We ran PW91 on InGaAl2P4 (P3m1) and found that its theoretical direct gap E_g,dir is 1.057 eV.
We ran r2SCAN on Pb3SnTi2O9 (Pmm2) (remark: doubtful) and found that its harmonic average of the effective mass of holes over crystal directions is 0.578 mₑ.
When mercuric sulfate (Pmn21) is calculated with PBEsol, the E_form is -1.10 eV/atom. Experimentally, it has a formation enthalpy of -704.2 kJ/mol (orthorhombic, 298 K).
We ran PBEsol on a sheet of SSb6Te8 (both in-plane lattice constants changed by +1.6%) and found that its electron affinity (EA) is 4.62 eV.